First-principles data

formula  symmetry  case  functional  strain energy per atom [meV per atom]  mean biaxial stress (tension positive) [GPa]
L12 Pd3Sn  Pm-3m  +0.75% equibiaxial strain in (111)  PET-OMAD-S (machine-learned potential)  1.482  1.986
orthorhombic SrZn2O3  Immm  -4.5% (001) biaxial strain, out-of-plane dimension fixed  DFT (r2SCAN)  50.82  -16.00
α-As2Te3  C2/m  +1% equibiaxial strain in (001)  PET-MAD-S 1.6+D3(BJ) (machine-learned potential)  0.751  0.409
MgZnO2  Cmmm  +1.5% biaxial strain in the (001) plane, other dimensions held  PET-OMAD-S (machine-learned potential)  3.879  3.275